First-principles data

| crystal | space group | case | theory | remark | result |
|---|---|---|---|---|---|
| Hf2TaSSe5 | - | Nb substituting for Ta in a sheet, 1 in 5 | DFT-PBEsol | doubtful: the cells may differ in a second way, such as a distortion that only some of them made, so their differences needn't come from the stated change | N(E) within ~0.4 eV of E_F 0.294 states/eV per atom |
| Sr2Ca2La4In7Sn | R-3m | far pair | PET-MAD-S 1.6 (machine-learned potential) | - | binding energy E_b of the defect pair (negative for attraction) -0.004 eV |
| Zr₃O₂ (zirconium oxide) | - | (101̄1)-oriented film, ~12 Å thick | DFT-PBEsol | - | lattice parameter a 5.542 angstrom; unit-cell parameter b 11.01 angstrom; nearest-neighbor distance averaged over all atoms 2.184 angstrom; thickness d from the bottommost to the topmost atom 10.35 angstrom |
| orthorhombic intermetallic Ca₂LaIr (010) | Pnma, No. 62 | thickness t = 4.8 Å | DFT-HSE06 | - | theoretical VBM–CBM gap 0.00 eV |
| rhombohedral GeTiSe₃ | R3̄, No. 148 | - | DFT-r2SCAN | - | N(E) within ~0.2 eV of E_F 0.521 states/eV per atom; near-E_F spin polarization 67.25 %; largest atomic spin magnetic moment 0.288 Bohr magnetons |
| orthorhombic intermetallic NbW₃Mo | Fmm2, No. 42 | - | MACE-MPA-0 (machine-learned potential) | - | average volume per atom 16.4 A^3/atom |
| orthorhombic Ti₃Pt₂PdZn₂Al | Amm2, No. 38 | point defect Mn_Ti (site 1 of 2), dopant: Mn, 11.1% | DFT-r2SCAN | doubtful: the cells may be in different spin or electronic states, so their differences needn't come from the stated change | N(E) within ~0.4 eV of E_F 0.508 states/eV per atom |
| TaPd9Zn2 | P4/mmm | - | r2SCAN+SOC | - | N(E) within ~0.4 eV of E_F 0.678 states/eV per atom |
| triclinic MoCo₃Si₂Ge₂ | P1, No. 1 | - | PET-OMat-S (machine-learned potential) | - | arithmetic mean of the Voigt and Reuss shear moduli 73.78 GPa; Young's modulus (Voigt–Reuss–Hill average) 192.4 GPa; Γ-point frequency of the computational cell's topmost phonon branch 409.1 cm-1; alloy formation enthalpy from the R3 parent compounds MoCo₃Si₄ and MoCo₃Ge₄ 11.88 meV/atom; Poisson's ratio (Hill) 0.304; longitudinal sound velocity v_l (polycrystalline) 5.846 km/s |
| hexagonal intermetallic VIrGa (101̄0) | P6̄2m, No. 189 | thickness t = 12.4 Å | PBEsol+DMFT | - | theoretical VBM–CBM gap 0.00 eV |
| intermetallic Ti₂Nb₃Ru₅ | - | (100)-oriented film, slab thickness ca. 13 Å, Miller indices {211} referred to the underlying cubic lattice | DFT-HSE06 | - | theoretical VBM–CBM gap 0.00 eV |
| KLi2Sb | Pmmn | - | DFT-PBEsol | - | hole effective mass m_h* harmonically averaged over directions 0.342 m_0; arithmetic mean of the Voigt and Reuss shear moduli 11.71 GPa; Young's modulus (Voigt–Reuss–Hill average) 28.73 GPa; Poisson's ratio (Hill) 0.227; longitudinal sound velocity v_l (polycrystalline) 3.502 km/s |